| crystal | symmetry | case | theory | remark | surface energy [J/m2] | lab value |
|---|---|---|---|---|---|---|
| BaNi2As2 | C2/m | (001) surface, 7.8 Å film | MACE-MPA-0 (machine-learned potential) | - | 0.57 | - |
| rhombohedral silicon carbide (SiC) | R3m, rhombohedral | (112̄0)-oriented surface, 4.6 Å thin film | Tersoff (force field) | - | 2.34 | SiC (phase not stated): mean surface energy = 2.8 J/m² (ceramic) |
| L12 PtNi₃ | Pm3̄m, cubic | (111)-oriented surface, 10.6 Å thin film | r2SCAN meta-GGA | doubtful: it includes the strain energy of another functional's geometry | 1.84 | - |
| monoclinic CoPtGeSi | P2₁, monoclinic | (100)-oriented surface, 4.8 Å thin film | GGA-PBEsol | - | 0.95 | - |
| TaNbN2 | Imm2 | (100) surface, 5.8 Å film | GGA-PBEsol | - | 3.53 | - |
| half-Heusler ScPdSb | - | (110)-oriented surface, 8.9 Å thin film | SevenNet-0 (machine-learned potential) | - | 0.94 | - |
| WC-type tantalum carbide | - | (112̄0)-oriented surface, 6.0 Å thin film | GGA-PBE | doubtful: it includes the strain energy of another functional's geometry | 2.64 | TaC (phase not stated): mean surface energy = 1.29 J/m² (1373 K) |
| tetragonal strontium hafnate | - | (100)-oriented surface, 11.4 Å thin film | GGA-PBE | doubtful: it includes the strain energy of another functional's geometry | 1.18 | - |